Computed values

compound & space group & case & expt. & theory & remark & result \\
\hline
VNb$_{2}$TiN$_{4}$ & No. 25 & - & - & r2SCAN & - & EPC constant λ 0.476; electron mean free path at 300 K 4.018 nm \\
Al$_{3}$Rh & No. 59 & - & - & r2SCAN & - & EPC constant λ 0.123; electron mean free path at 300 K 26.50 nm \\
GaZnTiLi & No. 47 & constrained to the MgTiZnGa lattice & - & PBEsol & - & EPC constant λ 0.326; electron mean free path at 300 K 5.913 nm \\
W$_{6}$GeSi & No. 200 & - & - & r2SCAN & - & EPC constant λ 0.503; electron mean free path at 300 K 6.474 nm \\
CaYCuAg & F-43m & - & - & r2SCAN & - & EPC constant λ 0.489; electron mean free path at 300 K 6.012 nm \\
PtTa$_{2}$Ti & No. 40 & - & - & r2SCAN & - & EPC constant λ 0.295; electron mean free path at 300 K 6.619 nm \\
C49-TiSi$_{2}$ & - & - & - & r2SCAN & - & EPC constant λ 0.208; electron mean free path at 300 K 13.93 nm \\
NbAl7 & Fm-3m & - & - & r2SCAN & doubtful: two programs disagree under PBEsol & EPC constant λ 0.918 \\
MoTaCN & No. 25 & - & - & PBEsol & doubtful & EPC constant λ 0.090; electron mean free path at 300 K 34.35 nm \\
fcc Pt & - & under biaxial strain of +0.5% in the (110) plane & unstrained Pt (Fm-3m): electron–phonon coupling constant 0.6 (empirical, from tunnelling, Tc and specific heat) & PBEsol & - & EPC constant λ 0.539; electron mean free path at 300 K 5.853 nm \\
Co$_{2}$MoTi$_{2}$Ta & No. 42 & - & - & r2SCAN & - & EPC constant λ 0.702; electron mean free path at 300 K 1.685 nm \\
Mo$_{4}$VNb & No. 65 & - & - & r2SCAN & - & EPC constant λ 0.242; electron mean free path at 300 K 17.09 nm \\
Li$_{2}$Ca & No. 227 & - & - & PBEsol & - & EPC constant λ 0.235; electron mean free path at 300 K 11.51 nm \\
ZrVW4 & F-43m & on the lattice of ZrNbW4 & - & PBEsol & - & EPC constant λ 0.373; electron mean free path at 300 K 6.643 nm \\
NiV$_{3}$ & No. 223 & - & - & r2SCAN & - & EPC constant λ 0.865; electron mean free path at 300 K 1.772 nm \\
Al$_{2}$GaRuSc$_{3}$Ge$_{2}$ & No. 38 & - & - & r2SCAN & doubtful & EPC constant λ 0.189; electron mean free path at 300 K 8.807 nm \\
C15 TaV2 & Fd-3m & - & - & PBEsol & - & EPC constant λ 0.806; electron mean free path at 300 K 1.571 nm \\
Ir$_{3}$Pt & No. 65 & - & - & r2SCAN & - & EPC constant λ 0.491; electron mean free path at 300 K 5.661 nm \\
Ru7Rh & Fm-3m & - & - & r2SCAN & - & EPC constant λ 0.749; electron mean free path at 300 K 5.589 nm \\
GaPtYSc & No. 38 & - & - & r2SCAN & - & EPC constant λ 0.781; electron mean free path at 300 K 2.238 nm \\
TaVP$_{2}$ & No. 44 & constrained to the VMoP$_{2}$ lattice & - & PBEsol & doubtful & EPC constant λ 0.052; electron mean free path at 300 K 35.59 nm \\
B33 NiHf & - & - & - & r2SCAN & doubtful & EPC constant λ 0.394; electron mean free path at 300 K 6.387 nm \\
InLi$_{2}$Ca & No. 225 & - & - & PBEsol & - & EPC constant λ 0.488; electron mean free path at 300 K 4.919 nm \\
CuPdLa$_{2}$ & No. 38 & - & - & r2SCAN & - & EPC constant λ 0.772; electron mean free path at 300 K 2.495 nm \\
ZnRh$_{2}$Ti & No. 47 & - & - & r2SCAN & - & EPC constant λ 0.096; electron mean free path at 300 K 24.47 nm \\
MoRu3RhAl3 & Amm2 & - & - & r2SCAN & doubtful & EPC constant λ 0.104; electron mean free path at 300 K 19.54 nm \\
WNbSi & No. 69 & constrained to the HfWSi lattice & - & PBEsol & - & EPC constant λ 0.860; electron mean free path at 300 K 2.134 nm \\
MgCu4Sn-type Ni$_{4}$LaMg & - & - & - & PBEsol & - & EPC constant λ 0.245; electron mean free path at 300 K 5.330 nm \\
GaCuLa$_{2}$ & No. 25 & - & - & r2SCAN & - & EPC constant λ 0.954; electron mean free path at 300 K 1.595 nm \\
Al$_{4}$ZnRu$_{3}$ & No. 47 & - & - & r2SCAN & - & EPC constant λ 0.268; electron mean free path at 300 K 15.20 nm \\
LaCaSi$_{2}$ & No. 38 & - & - & r2SCAN & - & EPC constant λ 0.486; electron mean free path at 300 K 4.026 nm \\
Al$_{2}$NP & No. 115 & [100] axis strained by -2.4%, remaining dimensions unchanged & - & PBEsol & doubtful & EPC constant λ 0.295; electron mean free path at 300 K 20.81 nm \\